First-principles data

formula & symmetry & theory & result \\
\hline
La3Ir4P4 & Immm & r²SCAN & average partial charge on lanthanum by Bader partitioning 1.61 e; average partial charge on iridium by Bader partitioning -0.71 e; average partial charge on phosphorus by Bader partitioning -0.50 e \\
TlCe2Se6 & Immm & HSE & computed band-gap energy 0.00 eV \\